Simulation summary

r2SCAN run on a-InGaZnO4 at a low density of 5.53 g/cm³, Ga atom (bonded to 4 O; 3.83 Å from the defect) at an O vacancy (charge +2; the missing O was bonded to 1 Ga and 2 Zn; nearest metals Zn at 2.2 Å, Ga at 2.3 Å, Zn at 2.5 Å, Zn at 3.1 Å and Ga at 3.7 Å) (remark: such values missed their lab check; a learned potential made the glass) finished: ⁷¹Ga QCC (C_Q) = 11.0 MHz, EFG asymmetry parameter η = 0.12
r2SCAN with semicore states run on amorphous Ga2O3, Ga atom (bonded to 4 O at 1.81 to 1.85 Å), defect-free quenched configuration #2 (remark: such values missed their lab check; a learned potential made the glass) finished: ⁷¹Ga QCC (C_Q) = 19.8 MHz
HSE06 on r2SCAN geometries run on amorphous ternary oxide containing indium and gallium in a mole ratio of 1 to 5, Ga atom (bonded to 5 O; 2.91 Å from the defect) at interstitial H (charge +1; as a hydroxyl; nearest metals Ga at 2.4 Å, Ga at 2.6 Å, In at 2.7 Å, Ga at 2.9 Å and Ga at 3.6 Å) (remark: such values missed their lab check; a learned potential made the glass) finished: ⁷¹Ga QCC (C_Q) = -20.6 MHz
r2SCAN run on amorphous ternary oxide containing gallium and zinc in a mole ratio of 1 to 2, Ga atom (bonded to 4 O; 3.98 Å from the defect) at an O vacancy (charge 0; the missing O was bonded to 1 Ga and 2 Zn; nearest metals Ga at 1.5 Å, Zn at 1.6 Å, Zn at 2.0 Å, Ga at 3.1 Å and Zn at 3.6 Å) (remark: such values missed their lab check; a learned potential made the glass; the sign means little, as η is near 1) finished: ⁷¹Ga QCC (C_Q) = -19.9 MHz, EFG asymmetry parameter η = 0.91